Calculated properties

indium monosulfide (InS) (P6_3/mmc), 2D slab, 4 monolayers
functional: PBE+D3(BJ)
mean distance to the nearest neighbour: 2.529 Å
height between the outermost atoms: 29.38 Å
mean spacing of the layers: 8.070 Å

GaAl2P3(010) surface (Imm2), thickness t = 17.5 Å
functional: GGA-PBE
mean distance to the nearest neighbour: 2.368 Å
distance between the film's outermost nuclei: 15.99 Å
shortest distance between two atoms: 2.333 Å

AsSbSTe2(010) surface (C2/m), thickness t = 6.1 Å
functional: GGA-PBE
mean distance to the nearest neighbour: 2.563 Å
distance between the film's outermost nuclei: 4.330 Å
shortest distance between two atoms: 2.135 Å

PdNiGe2 (Pmn21), (100) surface, 3.6 Å film
functional: GGA-PBE
mean distance to the nearest neighbour: 2.478 Å
distance between the film's outermost nuclei: 2.726 Å
shortest distance between two atoms: 2.478 Å

Fe3Ni2(0001) surface (R-3m), thickness t = 4.0 Å
functional: GGA-PBEsol
mean distance to the nearest neighbour: 2.308 Å
distance between the film's outermost nuclei: 2.713 Å
shortest distance between two atoms: 2.268 Å

Ag3Sn(100) surface (Pmmn), thickness t = 7.2 Å
functional: GGA-PBEsol
mean distance to the nearest neighbour: 2.911 Å
distance between the film's outermost nuclei: 5.008 Å
shortest distance between two atoms: 2.860 Å

NiCu4Al5 (Cm), (010) surface, 6.1 Å film
functional: GGA-PBE
mean distance to the nearest neighbour: 2.471 Å
distance between the film's outermost nuclei: 4.286 Å
shortest distance between two atoms: 2.380 Å

CrAu4(110) surface (I4/m), thickness t = 9.2 Å
functional: GGA-PBE
mean distance to the nearest neighbour: 2.806 Å
distance between the film's outermost nuclei: 8.021 Å
shortest distance between two atoms: 2.763 Å

W2S3Se (P2/m), 2D slab, 4 monolayers
functional: rev-vdW-DF2
mean distance to the nearest neighbour: 2.435 Å
height between the outermost atoms: 22.20 Å
mean spacing of the layers: 6.263 Å

Pb2SnSeTe2(100) surface (Imm2), thickness t = 4.4 Å
functional: r²SCAN
mean distance to the nearest neighbour: 2.883 Å
distance between the film's outermost nuclei: 2.016 Å
shortest distance between two atoms: 2.730 Å

SbTaSe4 (Cm), 2D slab, 2 monolayers
functional: PBE+D3(BJ)
mean distance to the nearest neighbour: 2.619 Å
height between the outermost atoms: 9.641 Å
mean spacing of the layers: 6.202 Å

Li3Ga2(0001) surface (R-3m), thickness t = 4.6 Å
functional: GGA-PBEsol
mean distance to the nearest neighbour: 2.597 Å
distance between the film's outermost nuclei: 4.000 Å
shortest distance between two atoms: 2.582 Å